Crystal; Space group; System; Method; Remark; Result
V3Pd5; Cmmm; -; PBEsol+DMFT; -; "maximum PM-phase persistent d-shell moment 0.961 μ_B; maximum short-time (τ = 0) d-shell moment 2.206 μ_B"
CaNiSi2; P6_3/mmc; (11-20)-oriented surface, film 3.8 angstroms in thickness; PBEsol; -; electronic DOS in a window of about ±0.2 eV centered on the Fermi energy 0.799 states/eV per atom
LaCrCl5F; I4mm; -; HSE06; doubtful; average electron effective mass 0.89 m0
TaPd2Cu; I4/mmm; (100)-oriented surface, film 7.7 angstroms in thickness; mBEEF; -; calculated band gap 0.00 eV
Pb3Cd2S5; C2/m; neutral sulfur vacancy (VS) (site 3 of 3), 30-atom host supercell, chemical potentials taken from the elemental phases; SCAN; doubtful: it includes the strain energy of another functional's geometry; formation enthalpy 2.24 eV
CaLaPdAu; F-43m; (110) surface, 12.7 Å film; PBEsol; -; work function 2.78 eV
Sc2ZrAl6; P6/mmm; Ti substituting for Zr, 1 in 6; PBEsol; -; electronic DOS in a window of about ±0.4 eV centered on the Fermi energy 0.397 states/eV per atom
Hf2Pt2GaBi; I-42d; (110)-oriented surface, film 6.7 angstroms in thickness; HSE12; -; calculated band gap 0.00 eV
HfNi2Si2; I4/mmm; Cu substituting for Si, 1 in 10; vdW-DF-cx; doubtful: it includes the strain energy of another functional's geometry; substitution energy E_sub 1.88 eV
Ti3Mo2Zn; P4/mmm; (101)-oriented surface, film 12.0 angstroms in thickness; HSE06; doubtful: the average over energy may be far from the value at the Fermi level itself, and can even change the other way; electronic DOS in a window of about ±0.2 eV centered on the Fermi energy 0.745 states/eV per atom
Mg2HfZn3; -; (101) surface slab, approximately 12 Å thick, {310} in cubic notation, with indium replacing the outermost magnesium; r2SCAN; -; electronic DOS in a window of about ±0.2 eV centered on the Fermi energy 0.506 states/eV per atom
iron(II) niobate (FeNb2O6); C2/m; -; MACE-MPA-0 (machine-learned potential); -; "shear modulus (VRH average) 41.39 GPa; VRH-averaged elastic modulus E 108.8 GPa; Poisson's ratio (Hill) 0.314; speed of sound (longitudinal, polycrystalline) 5.679 km s⁻¹; shear sound speed (polycrystalline) 2.957 km s⁻¹; Debye temperature ΘD from the average sound velocity 417.2 K"
Ba5SrS6; C2/m; -; r2SCAN+D3(BJ)-ATM; -; ΔHf -2.51 eV atom⁻¹
Zr2Co2Al; P4/mbm; neutral oxygen interstitial (O_i), 30-atom host supercell, chemical potentials taken from the elemental phases; PBEsol; -; formation enthalpy -3.10 eV
sodium monophosphide (NaP); P2_12_12_1; (001)-oriented surface, film 10.0 angstroms in thickness; MACE-MPA-0 (machine-learned potential); -; E_surf 0.37 J/m2
BaRuIrGe2; I-4m2; (100)-oriented surface, film 17.1 angstroms in thickness; TASK; -; electronic DOS in a window of about ±0.2 eV centered on the Fermi energy 0.359 states/eV per atom
AgInSTe; Cc; (010)-oriented surface, film 4.3 angstroms in thickness; PBEsol; -; valence band maximum below the vacuum level 5.63 eV
InGa2AlS6; C2/c; neutral sulfur vacancy (VS) (next to 1 Al, 1 Ga and 1 In), 40-atom host supercell, chemical potentials taken from the elemental phases; r2SCAN; -; formation enthalpy 2.31 eV
thortveitite-type scandium pyrogermanate; -; substitutional carbon on the germanium site (CGe), 1-in-6 replacement; HSE06; -; substitution energy E_sub 3.17 eV
In5Ga3P4As4; Cm; neutral Ga-on-In antisite (site 2 of 5), 32-atom cell, from the pure elements; SevenNet-0 (machine-learned potential); -; formation enthalpy -0.26 eV
In2Al5As5Sb2; Cm; Pb substituting for In (site 2 of 2), 1 in 6; r2SCAN+rVV10; doubtful; "total spin moment per cell 0.333 μ_B; largest on-site spin moment 0.050 μ_B"
Ga6Se5S; -; nanosheet; HISS; -; "calculated widest DOS gap near the Fermi level EF 3.323 eV; calculated HOMO-LUMO energy gap ΔEHL 3.323 eV"
Cu2HgGeSSe3; Cm; (010) surface, 12.1 Å film; PBEsol; -; EA 4.93 eV
Ca4Mg; I4/m; -; PET-OMat-S (machine-learned potential); without LO-TO splitting; top zone-centre optical mode 174 cm⁻¹